{"compound": "AlB3N4", "space_group": "Pmm2", "method": "LDA", "calculated direct band gap [eV]": 2.942}